{"compound": "SiTe (silicon monotelluride)", "space_group": "Cmc2₁", "method": "r2SCAN+D4", "interlayer slip barrier per unit area [meV/Å²]": 5.22, "interlayer slip barrier (harder-to-shear interface if there are two) [meV/Å²]": 5.22}
{"compound": "CuCrP2S6", "space_group": "C2", "method": "r2SCAN+rVV10", "interlayer slip barrier per unit area [meV/Å²]": 1.30, "interlayer slip barrier (harder-to-shear interface if there are two) [meV/Å²]": 1.30}
{"compound": "BiS₂ (bismuth disulfide)", "space_group": "C2/m", "method": "rev-vdW-DF2", "interlayer slip barrier per unit area [meV/Å²]": 4.66}
{"compound": "Ni(ClO₄)₂ (nickel perchlorate)", "space_group": "R-3", "method": "r2SCAN+U+rVV10", "interlayer slip barrier per unit area [meV/Å²]": 5.98}
{"compound": "CrGa₂Te₄", "space_group": "P-3m1", "method": "r2SCAN+rVV10", "interlayer slip barrier per unit area [meV/Å²]": 2.41, "interlayer slip barrier (harder-to-shear interface if there are two) [meV/Å²]": 2.41}
{"compound": "Al₂Se₃ (aluminum selenide)", "space_group": "P-3m1", "method": "r2SCAN+rVV10", "interlayer slip barrier per unit area [meV/Å²]": 1.81}
{"compound": "Ga₂S₃ (gallium(III) sulfide)", "space_group": "R-3m", "method": "r2SCAN+rVV10", "interlayer slip barrier per unit area [meV/Å²]": 2.21}
{"compound": "ZrTiTe4", "space_group": "P2/m", "method": "r2SCAN+D4", "interlayer slip barrier per unit area [meV/Å²]": 2.91, "interlayer slip barrier (harder-to-shear interface if there are two) [meV/Å²]": 2.91}
{"compound": "4Hc-tantalum diselenide", "method": "r2SCAN+rVV10", "interlayer slip barrier per unit area [meV/Å²]": 1.54, "interlayer slip barrier (harder-to-shear interface if there are two) [meV/Å²]": 1.62}
{"compound": "VSe₂I₂", "space_group": "C2/m", "method": "r2SCAN+rVV10", "interlayer slip barrier per unit area [meV/Å²]": 0.91, "interlayer slip barrier (harder-to-shear interface if there are two) [meV/Å²]": 0.91}
{"compound": "Bi₃RhMn", "space_group": "Cmmm", "method": "r2SCAN+rVV10", "interlayer slip barrier per unit area [meV/Å²]": 4.22, "interlayer slip barrier (harder-to-shear interface if there are two) [meV/Å²]": 4.22}
{"compound": "Pt₂PdTe₆", "space_group": "P-31m", "method": "r2SCAN+rVV10", "interlayer slip barrier per unit area [meV/Å²]": 10.79, "interlayer slip barrier (harder-to-shear interface if there are two) [meV/Å²]": 10.79}